Simulation summary

amorphous SiO2 with a surface OH density of 4.1 nm⁻², band of the antisymmetric C-H stretch of CH3 bonded to N (the highest in wavenumber of 3 such; one mode per cell) at the reacting site before the step O-H* + (O)2Hf(NEtMe)2* → (O)3Hf(NEtMe)* + HNEtMe (earlier: Hf(NEtMe)4 binds at O-H and loses NEtMe as HNEtMe, then the grafted group loses NEtMe as HNEtMe to another O-H), 1.5 nm² per periodic cell; rev-vdW-DF2 (remark: one small patch, and a learned potential made the glass); average interatomic distance in the bonds that stretch 1.099 Å